Calculated properties

Q: What does transition-state theory on rev-vdW-DF2//r2SCAN+rVV10 (no better than guessing on published processes) give for the initial uptake of tricarbonyl(trimethylenemethane)ruthenium after the inhibitor pyridine (100 Pa; a layer with a one-molecule gap in each cell wherever it stays) on bare TiN(100) versus amorphous SiO$_{2}$ with 4.1 OH per nm² (precursor gas at 10 Pa) (remark: this method missed its lab check on sticking probabilities; first steps on ideal surfaces, not a film's selectivity; one patch of a glass that a learned potential made; the limits are for a further step that takes 1 s or no time; the reference surface relaxed to a lower form; the slab has a lower form; this approach missed its lab check on selectivity; uptake on TiN(100) may be too low)?
A: The lower-bound log₁₀ uptake-rate ratio, TiN(100)/SiO$_{2}$, at 250 °C is -14.4, the lower-bound log₁₀ uptake-rate ratio, TiN(100)/SiO$_{2}$, at 350 °C is -13.9, the upper bound on log10(r_TiN(100)/r_SiO$_{2}$) at 250 °C is -12.0 and the upper bound on log10(r_TiN(100)/r_SiO$_{2}$) at 350 °C is -7.5.